First-principles data

| Compound | Theory | Remark | Result |
|---|---|---|---|
| one P atom on free-standing monolayer h-BN with a vacancy cluster of one N and its three nearest neighbours | RPBE-D3(0) on r2SCAN+rVV10 geometries | barely checked against measurements | E_b (most stable site, vs. free atom, positive when bound) 6.81 eV |
| one Ta atom on free-standing monolayer 1H-MoSe2 with two neighbouring empty Se columns | HSE06+rVV10 on r2SCAN+rVV10 geometries | the same calculation in r2SCAN+rVV10 missed its lab check; at its deepest site the atom has taken the place of one Mo, which it pushed off | adsorption energy at the most stable site, relative to the isolated atom (positive = bound) 7.88 eV; energy of the lowest-energy site referenced to the adatom on the pristine sheet -5.48 eV |